Simulation summary

| Formula | Space group | Theory | Remark | Result |
|---|---|---|---|---|
| monoclinic NbSb₂(201̄)/trigonal Ta₂N(112̄1̄) | - | r²SCAN+rVV10 | - | work of separation 2.66 J/m²; shortest distance across 2.75 Å; contact potential 0.598 eV |
| bilayer with SnS₂ on top of GaS | - | r²SCAN+rVV10 | - | binding energy 12.4 meV/Å²; spacing 3.49 Å; interface dipole 0.0154 eV |
| cubic Au(100)/cubic RuSi(100) | - | r²SCAN+rVV10 | this method failed a lab check: work of separation | work of separation 2.72 J/m² |
| CoAl(110) in contact with β-YF3-structured YF₃(111) | - | r²SCAN+rVV10 with HSE06 band edges | - | electron barrier 3.77 eV |
| tetragonal Zr₃GeO₈(001)/cubic BeSe(110), coincidence cell 2 | - | r²SCAN+rVV10 | - | work of separation 1.42 J/m²; shortest distance across 1.56 Å |
| R-3m CdCN2(01-12) on Pm-3m SrTiO3(100) | - | r²SCAN+rVV10 with HSE06 band edges | - | valence offset (film less substrate) 1.16 eV; conduction offset (film less substrate) 1.42 eV |
| hexagonal AlN(101̄0)/cubic SrO(100) interface, coincidence cell 2 | - | r²SCAN+rVV10 with HSE06 band edges | - | valence offset (film less substrate) 0.702 eV; conduction offset (film less substrate) 1.57 eV |
| junction between AlSb₀.₀₆₂₅As₀.₉₃₇₅ and GaSb₀.₁₂₅As₀.₈₇₅, coherently strained to (001)-oriented InP | - | HSE06 + spin-orbit coupling | - | electron barrier from the first layer into the second -0.403 eV; hole barrier from the first layer into the second -0.587 eV; computed first layer's gap 1.56 eV; computed second layer's gap 0.569 eV |
| cubic SrHg(110)/cubic NiSi₂(110), coincidence cell 2 | - | r²SCAN+rVV10 | - | work of separation 1.79 J/m²; shortest distance across 2.77 Å; contact potential -1.74 eV |
| rhombohedral Ba₂BiSbO₆(101̄1)/hexagonal AlN(101̄0) interface | - | r²SCAN+rVV10 with HSE06 band edges | - | valence offset (film less substrate) 0.761 eV; conduction offset (film less substrate) -2.18 eV |
| junction between In₀.₅Al₀.₁₂₅Ga₀.₃₇₅As₀.₆₈₇₅P₀.₃₁₂₅ and In₀.₅Al₀.₁₂₅Ga₀.₃₇₅As, coherently strained to (001)-oriented In₀.₀₆₂₅Ga₀.₉₃₇₅As | - | HSE06 + spin-orbit coupling | - | electron barrier from the first layer into the second -0.148 eV; hole barrier from the first layer into the second -0.151 eV; computed first layer's gap 1.20 eV; computed second layer's gap 0.902 eV |
| rhombohedral NaYS₂(101̄4)/cubic Si(110) interface, coincidence cell 4 | - | r²SCAN+rVV10 with HSE06 band edges | - | valence offset (film less substrate) -2.17 eV; conduction offset (film less substrate) -0.100 eV |
| cubic KCl(100)/tetragonal K₂UO₄(001) interface | - | r²SCAN+rVV10 with HSE06 band edges | - | valence offset (film less substrate) -1.41 eV; conduction offset (film less substrate) 1.90 eV |
| junction between GaSb₀.₀₆₂₅As₀.₉₃₇₅ and Sn₀.₁₂₅Ge₀.₈₇₅, coherently strained to (110)-oriented Ge | - | HSE06 + spin-orbit coupling | - | hole barrier from the first layer into the second -0.731 eV; computed first layer's gap 1.15 eV; computed second layer's gap 0.266 eV |
| MoSi2 on AlAs(110) | - | r²SCAN with HSE06 band edges | this method failed a lab check: a barrier's change between two contacts on one III–V crystal; this method failed a lab check: a barrier's change between two nitrides or other such compounds on Si or Ge | electron barrier 0.921 eV; hole barrier 1.07 eV |
| cubic Au(100)/monoclinic BiS₂(101̄) | - | r²SCAN+rVV10 | - | shortest distance across 2.43 Å; interface dipole -0.0220 eV |
| cubic BaTe(100)/tetragonal SnO₂(100) | - | r²SCAN+rVV10 | - | work of separation 0.885 J/m²; shortest distance across 2.56 Å; interface dipole -1.89 eV |
| cubic HfN(100)/tetragonal Pa(101) | - | r²SCAN+rVV10 | - | work of separation 3.36 J/m²; shortest distance across 2.63 Å; contact potential -1.41 eV |
| BiGaO3 | Pcca | HSE06 with spin-orbit coupling where it matters, at 300 K | - | density-of-states mass of the electrons in HSE06 0.39 mₑ |
| amorphous Ta0.6La0.4O2.1 on 4H-SiC | - | r²SCAN with hybrid band edges | a learned potential made the glass; this method failed a lab check: barrier for electrons | electron barrier 0.305 eV |
| TiSi2 on BP(110) | - | r2SCAN meta-GGA | - | interface energy 1.55 J/m² |
| monolayer InSe on TiTe2 | - | r²SCAN+rVV10 with HSE06 band edges | this method failed a lab check: a barrier's change between two contacts, against spectra | electron barrier 0.896 eV; hole barrier 1.52 eV |
| bilayer with MoSeS on top of SnSe₂ | - | r²SCAN+rVV10 with HSE06 band edges | this method failed a lab check: barrier for holes | hole barrier from the lower sheet into the upper -0.227 eV |
| Al0.625Ga0.375As0.9375Sb0.0625/Ge on Ge(110) | - | HSE06 + spin-orbit coupling | - | hole barrier from the first layer into the second -0.858 eV; computed first layer's gap 1.76 eV; computed second layer's gap 0.716 eV |